DFT results

Calculations on a Si atom (bonded to 2 O at 1.63 to 1.71 Å, 1 N at 1.76 Å and 1 Si at 2.56 Å; 1.4 Å from the defect's centre; 2.0 Å into the amorphous SiO2 from the electrode's outer plane) at an O vacancy (2.0 Å into the amorphous SiO2 from the electrode's outer plane) in a stack of amorphous SiO2 between TiN(001) electrodes with 1.7 more O per nm² with LAK ΔSCF on r2SCAN geometries (remark: atoms' shifts narrowly missed their lab check; one small model of the interface; the oxide's binding energies are probably too high) yield a Si 2p CEBE (zero at E$_F$, scale calibrated to one measured line) of 102.59 eV.